Q: What does transition-state theory on r2SCAN+rVV10 give for the reaction Ru(dmbd)(CO)3 → Ru(dmbd)(CO)2* + CO (Ru(dmbd)(CO)3 = tricarbonyl(2,3-dimethylbutadiene)ruthenium) on F-terminated amorphous HfO2 (6.7 F nm⁻²) (1.19 nm² supercell, gas pressure 10 Pa) (remark: not checked against measurements; one patch of a glass that a learned potential made; the slab has a lower form)?
A: The Arrhenius activation energy of desorption of the gaseous product (250 °C) is 0.48 eV, the log10 of the prefactor of desorption of the gaseous product in s⁻¹ (250 °C) is 15.7 and the log10 of the rate constant of desorption of the gaseous product in s⁻¹ (250 °C) is 11.1.

Q: What does rev-vdW-DF2//r2SCAN+rVV10 give for the reaction MoO2(acac)2 → C10H13MoO6* + H* (by C-H scission, on the surface's metal atoms; MoO2(acac)2 = bis(acetylacetonato)dioxomolybdenum) on clean TiN (100) facet (lateral cell area: 1.78 nm²) (remark: not checked against measurements)?
A: The reaction energy (from the separated reactants to the adsorbed products) is -4.22 eV.

Q: What does RPBE//r2SCAN+rVV10 give for the reaction C8H10N* + H2 → PhNMe2 + H* at a full inhibitor layer of N,N-dimethylaniline (bound by PhNMe2 → C8H10N* + ½ H2; 1.9 per nm²) on bare Ru(0001) (1.57 nm² cell) (remark: r2SCAN+rVV10 missed its lab check on layers' densities and losses)?
A: The reaction energy (from the separated reactants to the adsorbed products) is -0.44 eV, the reaction energy (from the separated reactants to the separated products) is -1.26 eV and the desorption energy of the gaseous product is -0.83 eV.

Q: What does r2SCAN+rVV10 give for the reaction [C5H4N]* + MoO2Cl2 → Cl* + [C5H4N]MoO2Cl* at a full inhibitor layer of pyridine (bound by pyridine → C5H4N* + ½ H2; 5.2 per nm²) on bare cubic TaN(100), distorted (1.54 nm² cell) (remark: not checked against measurements; the ideal slab's distortion is peculiar to this cell; the reference layer relaxed to a lower form)?
A: The reaction energy (from the separated reactants to the adsorbed products) is 1.38 eV.

Q: What does transition-state theory on rev-vdW-DF2//r2SCAN+rVV10 give for the reaction Hf(NMe2)4 → Hf(NMe2)3* + NMe2* (Hf(NMe2)4 = tetrakis(dimethylamido)hafnium) at a full inhibitor layer of benzoic acid (bound by PhCOOH → C7H5O2* + ½ H2; 2.0 per nm²) on clean (110) facet of W (1.48 nm² supercell, gas pressure 10 Pa) (remark: not checked against measurements; the inhibitors move aside, over an unknown barrier; with estimated vibrations)?
A: The log10 of the rate constant of the reaction from the adsorbed state in s⁻¹ (250 °C) is -13.6.

Task: estimate the transition-state theory on optB88-vdW//r2SCAN+rVV10 result for H2 adsorbed on Si(100)-(2×1), with one H on each dimer atom, carrying the product of Mo(PhEt)2 → Mo(PhEt)* + PhEt (with further changes of bonds) (1.18 nm² cell, gas at 10 Pa) (remark: not checked against measurements; the precursor's own reaction is doubtful).
Answer: log10 of the equilibrium fractional coverage by the intact molecule, ignoring reactions (250 °C) -8.1

Q: What does transition-state theory on rev-vdW-DF2//r2SCAN+rVV10 give for the reaction Co(C5H5)(CO)* + H2 → Co(C5H5)(CO)(H2) (which leaves the surface, with the co-reactant's H-H bond parted) on amorphous Si3N4 with 4.3 NH2 and 4.3 NH per nm², carrying the product of CoCp(CO)2 → Co(C5H5)(CO)* + CO (1.16 nm² supercell, gas pressure 10 Pa) (remark: not checked against measurements; a lower path may exist; a spin crossing wasn't calculated; a structure isn't fully relaxed; its edge-sharing tetrahedra may be unusually reactive; its electronic state is in doubt; one patch of a glass that a learned potential made; the precursor's own reaction is doubtful; the slab has a lower form)?
A: The Arrhenius activation energy of the reaction from the adsorbed state (250 °C) is 1.11 eV, the log10 of the rate constant of the reaction from the adsorbed state in s⁻¹ (250 °C) is 2.1, the log10 of the reverse rate constant in s⁻¹ (250 °C) is 2.9 and the log10 of the reaction probability per collision (250 °C) is -11.3.

Task: estimate the transition-state theory on optB88-vdW//r2SCAN+rVV10 result for the reaction O-H* + CCTBA → O-Co2(CO)6(C6H10·H)* (CCTBA = dicobalt hexacarbonyl tert-butylacetylene) on model SiOCH: methylated a-SiO2, 2.8 Si-CH3 nm⁻², 1.4 OH nm⁻² (1.45 nm² supercell, gas pressure 10 Pa) (remark: r2SCAN+rVV10 missed its lab check on sticking probabilities; a lower path may exist; one patch of a glass that a learned potential made; the product can fall back, so it assumes a further step that takes 1 s; the slab may have a lower form; with estimated vibrations).
Answer: log10 of the net rate per site in s⁻¹, ignoring competing reactions (150 °C) -16.7, log10 of the net rate per site in s⁻¹, ignoring competing reactions (250 °C) -16.6, log10 of the net rate per site in s⁻¹, ignoring competing reactions (350 °C) -16.6 and log10 of the net rate per site in s⁻¹, ignoring competing reactions (450 °C) -16.5